{"formula": "HZO", "sg": "P-1, No. 2", "case": "Y substituting for Hf, an ordered alloy", "xc": "DFT-HSE06", "shortest Y–O separation, defect charge +1 [Å]": 2.17, "displacement of Y from the lattice site in charge state +1 [Å]": 0.17, "shortest Y–O separation, defect charge -1 [Å]": 2.17, "displacement of Y from the lattice site in charge state -1 [Å]": 0.04}
{"formula": "ZrO2", "sg": "Pca21", "case": "Y on Zr's site", "xc": "DFT-HSE06", "shortest Y–O separation, defect charge +1 [Å]": 2.12, "displacement of Y from the lattice site in charge state +1 [Å]": 0.25, "shortest Y–O separation, defect charge -1 [Å]": 2.17, "displacement of Y from the lattice site in charge state -1 [Å]": 0.04}
{"formula": "rutile TiO2", "sg": "P42/mnm", "case": "Y on Ti's site", "xc": "DFT-r2SCAN", "shortest Y–O separation, defect charge +1 [Å]": 2.12, "displacement of Y from the lattice site in charge state +1 [Å]": 0.51}
{"formula": "LiNbO3-type lithium tantalate", "case": "Y substituting for Li", "xc": "DFT-r2SCAN", "remark": "this charge state isn't settled", "shortest Y–O separation, defect charge +1 [Å]": 2.15, "displacement of Y from the lattice site in charge state +1 [Å]": 0.25}
{"formula": "hafnon (hafnium orthosilicate)", "case": "Y substituting for Hf", "xc": "DD-RSH-CAM", "shortest Y–O separation, defect charge +1 [Å]": 2.13, "displacement of Y from the lattice site in charge state +1 [Å]": 0.21, "shortest Y–O separation, defect charge 0 [Å]": 2.15, "displacement of Y from the lattice site in charge state 0 [Å]": 0.11, "shortest Y–O separation, defect charge -1 [Å]": 2.22, "displacement of Y from the lattice site in charge state -1 [Å]": 0.00}
{"formula": "α-gallia", "sg": "R-3c, No. 167", "case": "Y substituting for Ga", "xc": "DD-RSH-CAM", "shortest Y–O separation, defect charge +2 [Å]": 2.05, "displacement of Y from the lattice site in charge state +2 [Å]": 0.39, "shortest Y–O separation, defect charge +1 [Å]": 2.11, "displacement of Y from the lattice site in charge state +1 [Å]": 0.24, "shortest Y–O separation, defect charge 0 [Å]": 2.11, "displacement of Y from the lattice site in charge state 0 [Å]": 0.18}
{"formula": "tetragonal PbTiO3", "sg": "P4mm", "case": "Y on Ti's site", "xc": "DFT-r2SCAN", "remark": "this charge state isn't settled", "shortest Y–O separation, defect charge +1 [Å]": 2.17, "displacement of Y from the lattice site in charge state +1 [Å]": 0.03}
{"formula": "tungstic oxide", "sg": "P2_1/c, No. 14", "case": "Y substituting for W", "xc": "DFT-HSE06", "remark": "this charge state isn't settled", "shortest Y–O separation, defect charge -1 [Å]": 2.11, "displacement of Y from the lattice site in charge state -1 [Å]": 0.17, "shortest Y–O separation, defect charge -3 [Å]": 2.12, "displacement of Y from the lattice site in charge state -3 [Å]": 0.08}
{"formula": "indium gallium zinc oxide", "sg": "R3m, No. 160", "case": "Y substituting for Ga", "xc": "DFT-r2SCAN", "remark": "this charge state isn't settled", "shortest Y–O separation, defect charge +1 [Å]": 2.10, "displacement of Y from the lattice site in charge state +1 [Å]": 0.04}
{"formula": "periclase (magnesia)", "case": "Y substituting for Mg", "xc": "DFT-HSE06", "shortest Y–O separation, defect charge +1 [Å]": 2.18, "displacement of Y from the lattice site in charge state +1 [Å]": 0.00}
{"formula": "cubic strontium titanium oxide", "case": "Y substituting for Sr", "xc": "DFT-HSE06", "shortest Y–O separation, defect charge +1 [Å]": 2.30, "displacement of Y from the lattice site in charge state +1 [Å]": 0.27}
{"formula": "PZT 50/50", "sg": "R3m, No. 160", "case": "Y substituting for Zr", "xc": "DFT-r2SCAN", "remark": "this charge state isn't settled", "shortest Y–O separation, defect charge +1 [Å]": 2.11, "displacement of Y from the lattice site in charge state +1 [Å]": 0.29, "shortest Y–O separation, defect charge -1 [Å]": 2.13, "displacement of Y from the lattice site in charge state -1 [Å]": 0.16}